{"formula": "amorphous InGaZnO_x (In/Ga/Zn molar ratio 1/1/2)", "case": "O atom (bonded to 1 Ga and 2 Zn; to 1 In, 1 Ga and 2 Zn without the defect; 2.68 Å from the defect) at an O vacancy holding one H (charge +1; as H on metal; the missing O was bonded to 1 In and 2 Zn; nearest metals Zn at 1.9 Å, Zn at 1.9 Å, In at 2.8 Å, Ga at 3.2 Å and Ga at 3.4 Å)", "xc": "r2SCAN meta-GGA", "remark": "not checked against measurements; a learned potential made the glass; without the cell's charged background, about 0.2 eV higher per unit of positive charge; with the core hole its sign may differ", "O 1s XPS binding energy shift (initial-state approximation) referenced to the mean of all O sites in the defect-free film [eV]": 0.16, "defect-induced initial-state shift in the O 1s binding energy of the same atom [eV]": -0.09}
{"formula": "cyclo[CCHCHCHCH] adsorbed on Al-terminated γ-TiAl(110) precovered with 15.3 Al per nm²", "case": "1.37 nm² cell", "xc": "optB88-vdW//rev-vdW-DF2", "remark": "the same calculation in rev-vdW-DF2 missed its lab check on clean surfaces", "energy of formation from CH4(g) and H2(g) [eV]": 5.20, "E_ads − E_ads(clean surface), positive if weaker [eV]": -0.60}
{"formula": "rutile SnO2", "sg": "P42/mnm", "case": "Zn on Sn's site next to a vacancy of O, in its lowest form at each charge", "xc": "DD-r2SCAN", "remark": "not checked against measurements", "charge-state transition level (2+/+) referenced to the VBM [eV]": 0.73, "rate of change with pressure of ET − EV for the (+2/+1) level [meV/GPa]": -1, "rate of change with pressure of EC − ET for the (+2/+1) level [meV/GPa]": 54}
{"formula": "MgZnO2 (Pmc21) with Ge on 3.12% of the Mg sites (6.6×10²⁰ cm⁻³)", "case": "ordered alloy, periodic array of neutral dopants, at the undoped r2SCAN lattice, no spin-orbit coupling", "xc": "LAK on r2SCAN geometries", "remark": "not checked against measurements", "conduction band velocity normalized to the undoped band's at the level one electron per dopant would reach (corrected for the dopant array's band folding)": 0.93, "conduction-band unfolding weight at the nominal Fermi energy for one electron per impurity [%]": 88, "relative Ge weight in conduction-band states at the one-electron-per-dopant filling level [%]": 2.4, "host CB weight on the substitution site before doping (at EF for one electron per dopant) [%]": 0.3}
{"formula": "amorphous indium zinc oxide with an atomic In:Zn ratio of 1:3", "case": "In atom (with a share of the trapped electrons; neighbours O at 2.20, 2.28, 2.29 and 2.31 Å; nearest metal Zn at 2.73 Å; 1.7 Å from the defect) at an O vacancy with one H 3.4 Å away (charge -1; as H on metal; the missing O was bonded to 3 In and 1 Zn; the metals nearest to the vacant site are In at 1.7 Å, Zn at 2.0 Å, Zn at 2.2 Å, Zn at 2.7 Å and Zn at 3.0 Å)", "xc": "LAK ΔSCF on r2SCAN geometries", "remark": "not checked against measurements; a learned potential made the glass; it may ionize in a larger cell; metals trap two of the electrons, and in HSE06 such forms are almost never as stable as charge +1; without the cell's charged background, about 0.2 eV higher per unit of positive charge", "In 3d XPS binding energy shift vs. the mean over In atoms in the defect-free film [eV]": -0.34}
{"formula": "columbium (Nb)", "sg": "Im-3m", "case": "interstitial rhodium (Rh(i)) diffusion", "xc": "optB86b-vdW on r2SCAN geometries", "remark": "not checked against measurements", "formation energy of the highest transition state for Rh migration, referenced to bulk Rh [eV]": 2.34}
{"formula": "clean Mo(110)", "case": "C atom (in C6H5CoO; bonded to H, 2 C and Co; one of 5 alike) of the adsorbed product of the step CoCp(CO)2 → Co(C5H5)(CO)* + CO*, coverage 0.89 per nm²", "xc": "r2SCAN ΔSCF on r2SCAN+rVV10 geometries", "remark": "not checked against measurements; the product may have lower forms", "initial-state part of the C 1s shift (relative to C bonded to H, 2 C and Co in gaseous CoCp(CO)2, after adding the adsorbate-free surface's work function) [eV]": 0.55}
{"formula": "amorphous indium gallium oxide with an atomic In:Ga ratio of 1:2", "case": "O atom (bonded to 1 In and 2 Ga; 3.16 Å from the defect) (the lower in coupling of 2 such) at interstitial H (charge +1; as a hydroxyl; nearest metals Ga at 2.5 Å, In at 2.9 Å, In at 2.9 Å, Ga at 3.0 Å and Ga at 3.2 Å)", "xc": "r2SCAN meta-GGA", "remark": "such values missed their lab check; a learned potential made the glass; the structure isn't a minimum in HSE06; the sign means little, as η is near 1", "electric quadrupole coupling constant C_Q of the O-17 nucleus [MHz]": -4.53, "electric field gradient asymmetry parameter": 1}
{"formula": "antimony tritelluride (Sb2Te3)", "case": "Sb recoil, tetradymite structure, bonded to 6 Te, 140-atom cell at 0 K, at r2SCAN+rVV10's lattice, kicked along [-0.38 -0.62 1 0.15], 31° from pointing at a bonded neighbour, on a line that passes 1.5 Å from the Te atom 2.6 Å ahead, one trajectory after a recoil of 7.57 eV", "xc": "r2SCAN molecular dynamics", "PKA displacement at t = 80.4 fs [Å]": 1.70, "PKA displacement at t = 116.24 fs [Å]": 2.01, "PKA displacement at t = 176.24 fs [Å]": 2.41, "PKA displacement at t = 258.74 fs [Å]": 2.70, "PKA displacement at t = 386.24 fs [Å]": 2.79, "PKA displacement at t = 573.74 fs [Å]": 2.82}
{"formula": "bimolecular gas-phase insertion step SiCl2 + Ti(CH3)Cl3 → Ti(SiCl2CH3)Cl3", "xc": "PBE0-D3(BJ)//ωB97X-D3(BJ)", "remark": "the same calculation in ωB97M-V missed its lab check on transition metals' reaction enthalpies", "ΔrH(298 K) [kJ/mol]": -167.1}
{"formula": "bixbyite yttrium(III) oxide", "case": "fluorine atom occupying an oxygen lattice site complexed with a fluorine atom occupying an oxygen lattice site, charge +1, spin 1/2, about C1 symmetry, nucleus: O with 4 Y at 2.22 to 2.33 Å, 4.23 Å from the atom with the most spin", "xc": "HSE06 hybrid DFT", "remark": "this charge is never the stable one", "Np↑ − Np↓ in the atom's PAW sphere [electrons]": 0.008}
{"formula": "the reaction Rh(EtCp)(cod)* → Rh(cyclo[C(CHCH3)CHCHCHCH])(cod)* + H* on Rh(111) precovered with 10.2 H per nm²", "case": "1.57 nm² cell, cod: 1,5-cyclooctadiene", "xc": "harmonic transition-state theory on rev-vdW-DF2", "remark": "this method missed its lab check on clean surfaces' barriers; any barrier to entering the layer is left out; may be too fast, as any rise to the separated fragments isn't counted", "log10 γ (reaction probability per gas-phase collision with the surface, no blocking by the layer, 300 °C)": 0.0}
{"formula": "(-111)-oriented monoclinic ZrO2 after surface hydroxylation (4.5 × 10¹⁴ OH/cm² in bridging sites)", "case": "As atom (bonded to 3 H, and to Zr of the surface) of intact adsorbed AsH3, coverage 0.75 per nm²", "xc": "PBEsol ΔSCF on r2SCAN+rVV10 geometries", "remark": "not checked against measurements", "As 3d5/2 CLS relative to As coordinated to 3 H in an isolated AsH3 molecule [eV]": -1.02}
{"formula": "amorphous GeS2", "case": "one HF molecule, at one cell's bottleneck, centred 2.71 Å from the nearest atom of the undisturbed glass, closest contact H to S 2.42 Å", "xc": "r2SCAN on r2SCAN+rVV10 geometries", "remark": "not checked against measurements; a learned potential made the glass", "permeation barrier (highest point on the lowest-barrier path through the glass, relative to the free gas) [eV]": 0.00, "diffusion barrier (highest point on the lowest-barrier path through the glass, relative to the lowest-energy site) [eV]": 0.33}
{"formula": "amorphous indium zinc oxide with an atomic In:Zn ratio of 2:1", "case": "O atom (bonded to 2 In and 1 Zn; 3.41 Å from the defect) at an O vacancy with one H 2.7 Å away (charge -1; as H on metal; the missing O was bonded to 3 In and 1 Zn; the metals nearest to the vacant site are In at 1.5 Å, In at 2.1 Å, Zn at 2.2 Å, In at 2.4 Å and In at 3.7 Å)", "xc": "r2SCAN meta-GGA", "remark": "not checked against measurements; a learned potential made the glass; it may ionize in a larger cell; metals trap two of the electrons, and in HSE06 such forms are almost never as stable as charge +1; without the cell's charged background, about 0.2 eV higher per unit of positive charge; with the core hole its sign may differ", "O 1s XPS binding energy shift (initial-state approximation) referenced to the mean of all O sites in the defect-free film [eV]": -0.34, "defect-induced initial-state shift in the O 1s binding energy of the same atom [eV]": -0.06}
{"formula": "gaseous Zr(OMe)4(PH3)⁺", "case": "doublet, in loosely held pieces, cation of: tetramethoxo(phosphine)zirconium", "xc": "ωB97X-D3(BJ)", "Hirshfeld atomic charge of Zr [e]": 0.93, "Zr Hirshfeld spin population": 0.00}